DFT results

At the r²SCAN + SOC level, Al2SbAs (I-42d) shows a spin-orbit split-off energy of 0.48 eV, a valence-band spin-splitting energy of 0.00 meV, a valence-band spin-splitting coefficient α of 0.06 eV Å and an energy separation of the spin-split conduction bands of 0.00 meV. According to r²SCAN + SOC, PbSe$_2$ (Pa$\bar{3}$) has a spin-orbit split-off energy of 0.23 eV, a valence-band spin-splitting energy of 0.00 meV, a valence-band spin-splitting coefficient α of 0.00 eV Å, an energy separation of the spin-split conduction bands of 0.00 meV and a spin-splitting parameter α of the conduction band of 0.00 eV Å.